PBEsol+DMFT predicts that BaMnNiP₂ (No. 119) (strained +1.5% in shear between [001] and [100]) has a largest persistent d-electron local moment in the paramagnet of 0.614 Bohr magnetons, a largest instantaneous d-shell magnetic moment of 2.081 Bohr magnetons and a mass enhancement m*/m of 1.437.
PBEsol+DMFT predicts that MnIn₂SnO₆ (No. 146) has a largest persistent d-electron local moment in the paramagnet of 4.848 Bohr magnetons and a largest instantaneous d-shell magnetic moment of 4.863 Bohr magnetons.